{"formula": "amorphous SiO2 with 4.1×10¹⁴ OH/cm²", "case": "reaction O-H* + HfCp2Me2 → O-Hf(C5H5)2Me* + CH4 (HfCp2Me2 = bis(cyclopentadienyl)dimethylhafnium) at a full inhibitor layer of bis(dimethylamino)dimethylsilane (bound by SiMe2(NMe2)2 + H* → SiC4H12N* + C2H7N; 2.1 per nm²), 1.45 nm² cell, gas at 10 Pa", "xc": "transition-state theory on r2SCAN+rVV10", "remark": "not checked against measurements; one patch of a glass that a learned potential made; the slab has a lower form; with estimated vibrations", "Arrhenius activation energy for reaction from the adsorbed state (250 °C) [eV]": 1.45, "lg(A/s⁻¹) for the forward reaction of the adsorbed reactant, T = 250 °C": 11.4, "log10 of the forward rate constant from the adsorbed state (s⁻¹) at 250 °C": -2.6, "log10 of the back-reaction rate constant in s⁻¹ at 250 °C": -6.2, "log10 of the probability of reaction per gas-surface collision at 250 °C": -13.4}